DFT results

| compound | case | theory | remark | increase in resistance-area product over the clean boundary [fΩ m²] | resistance–area product (RA) [fΩ m²] | mean electron reflection probability [%] | Landauer G/A [×10¹⁵ S/m²] |
|---|---|---|---|---|---|---|---|
| cobalt-containing Σ = 7 (321)[-111] symmetrical tilt boundary in face-centred cubic Ir | solute in place of Ir, solute density per area 3.62 nm⁻² | PBEsol + Landauer transport | the same calculation in r2SCAN missed its lab check on pure metals' clean boundaries; what a magnetic solute adds depends strongly on the functional; may not be converged | 0.072 | 0.796 | 61.6 | 0.7744 |